r2SCAN+D3(BJ)-ATM run on orthorhombic AlGaIn2N4 (Amm2), neutral V_N defect (next to 2 Ga and 2 In), 32-atom cell, from the pure elements (remark: doubtful: it includes the strain energy of another functional's geometry) finished: E_f = 2.61 eV
vdW-DF3-opt1 run on orthorhombic MgCa2Se3 (Immm), (100) surface plane, 6.1 Å film finished: VBM depth below vacuum = 4.28 eV
DFT-HSE06 run on tetragonal Sn3Pd4ScBa2 (P-4m2), neutral V_Sn defect (4-fold site), 30-atom cell, from the pure elements (remark: doubtful: it includes the strain energy of another functional's geometry) finished: E_f = 3.01 eV
DFT-r2SCAN run on Na2Li2HfO4 (C2/m), (001) surface, 12.2 Å film finished: surface energy σ = 0.52 J m⁻²
HISS run on tetragonal Zn2CdSSe2 (I-4m2), (100) surface plane, 10.0 Å film finished: theoretical lowest direct bandgap = 2.897 eV
r2SCAN+SOC run on trigonal Mg2B (P-3m1), Al_B defect, 1 in 18 (remark: doubtful: it includes the strain energy of another functional's geometry) finished: substitution energy E_sub = 2.69 eV
r2SCAN+D3(BJ) run on rhombohedral Te2Se (R3m), atomically thin sheet, 2 layers finished: cleaving energy = 0.39 J m⁻²
DFT-PBEsol run on trigonal NbTi5C3N3 (P3m1), neutral Ti_Nb defect, 48-atom cell, from the pure elements finished: E_f = -1.15 eV
DFT-r2SCAN run on monoclinic Mg2HgS2Se (Cm) finished: volume per atom = 24.8 Å^3/atom
DFT (LDA) run on LaCrAs2, (11-20) film, about 8 Å thick (on the ordered crystal's own axes), with Y for the outermost La finished: magnetic moment = 0.82 μ_B/atom
r2SCAN+SOC run on orthorhombic GaPd8Ge2 (Immm), (001) surface plane, 5.8 Å film finished: DOS near EF (about ±0.2 eV) = 0.471 states/eV per atom
r2SCAN+SOC run on CaYRh4Sn2 (P-6m2), (11-20) surface, 6.7 Å film finished: workfunction = 3.81 eV
DFT-HSE06 run on Sn2ZnY, (100) thin film, about 9 Å thick, with In for the outermost Sn finished: theoretical E_gap = 0.00 eV
BEEF-vdW run on rhombohedral Al4Co2Rh (R-3m), neutral Al_i defect, 28-atom cell finished: DOS near EF (about ±0.4 eV) = 0.404 states/eV per atom
DFT-PBEsol run on VW2Ge3Si3 (I4mm) finished: wavenumber of the lowest-lying optical phonon at the Brillouin zone centre (negative if imaginary) = 100.5 cm⁻¹
DFT (LDA) run on tetragonal Cu3AsS4 finished: DOS near EF (about ±0.4 eV) = 0.208 states/eV per atom
SevenNet-0 (machine-learned potential) run on cubic RhLiK2F6 (Fm-3m) finished: ΔEf = -2.40 eV per atom
DFT (LDA) run on monoclinic MnCaF5 (C2/c) (remark: not the ground state) finished: highest spin moment of any atom = 3.837 μ_B
DFT-r2SCAN run on orthorhombic Ga5NiIr6 (Immm), (001) surface plane, 19.1 Å film (remark: doubtful) finished: surface energy σ = 1.47 J m⁻²
rVV10 run on monoclinic Ga2In2Se3Te (Pm), atomically thin sheet, 1 layer (remark: doubtful) finished: electron affinity = 4.80 eV
SevenNet-l3i5 (machine-learned potential) run on orthorhombic BiCu3Se4 (Pmn21), (110) surface plane, 10.4 Å film finished: surface energy σ = 0.22 J m⁻²
OFR2 run on monoclinic Ti4Pb2O9F2 (C2/m), neutral V_F defect, 34-atom cell, from the pure elements (remark: doubtful: it includes the strain energy of another functional's geometry) finished: E_f = 4.87 eV
DFT-PBEsol run on rhombohedral Zn5Cd2BeTe8 (R3m), neutral Te_Cd defect (site 2 of 2), 48-atom cell finished: net spin magnetization integrated over the cell = 2 μ_B, highest spin moment of any atom = 0.604 μ_B
DFT-PBEsol run on Ba2TeH2 (I4/mmm) finished: volume per atom = 25.6 Å^3/atom